calcium ruthenium iron phosphide (CaRuFeP₂) (space group I4̄m2, no. 119) by MS-B86bl => mean atomic volume 15 Å3/atom